Simulation summary

Formula  Symmetry  Case  Theory  Long-wave refractive index by independent particles with spin-orbit coupling  Long-wave birefringence by independent particles with spin-orbit coupling
Ba2LuSbO6  Fm-3m  gap: HSE06, wavelength: 266, thickness: 500  PBE with spin-orbit coupling, by independent particles and with the shift to HSE06's gap, at long wavelengths  1.99  0.000
NiGe2Se4  P2/m  gap: HSE06, wavelength: 1550, thickness: 500  PBE with spin-orbit coupling, by independent particles and with the shift to HSE06's gap, at long wavelengths  3.02  0.371
As1 Na1 Te2  P2<sub>1</sub>  gap: HSE06, wavelength: 1550, thickness: 500  r²SCAN with spin-orbit coupling, by independent particles and with the shift to HSE06's gap, at long wavelengths  3.52  0.394
Ge3 S7 Se5 Zn6  Cm  gap: HSE06, wavelength: 589, thickness: 500  r²SCAN with spin-orbit coupling, by independent particles and with the shift to HSE06's gap, at long wavelengths  2.43  0.042
Al1 O4 W1  C2/m  gap: HSE06, wavelength: 589, thickness: 500  r²SCAN with spin-orbit coupling, by independent particles and with the shift to HSE06's gap, at long wavelengths  2.32  0.441
chalcopyrite InGaP2  I-42d  gap: HSE06, wavelength: 1550, thickness: 500  PBE with spin-orbit coupling, by independent particles and with the shift to HSE06's gap, at long wavelengths  3.07  0.021
Cl1 F1 Sn1  Pnma  gap: HSE06, wavelength: 532, thickness: 500  PBE with spin-orbit coupling, by independent particles and with the shift to HSE06's gap, at long wavelengths  2.04  0.101
ScTeCl  Pmmn  gap: HSE06, wavelength: 589, thickness: 500  r²SCAN with spin-orbit coupling, by independent particles and with the shift to HSE06's gap, at long wavelengths  2.64  0.579
Mg1 Nb2 O9 Pb3  Cmmm  gap: HSE06, wavelength: 589, thickness: 500  PBE with spin-orbit coupling, by independent particles and with the shift to HSE06's gap, at long wavelengths  2.62  0.064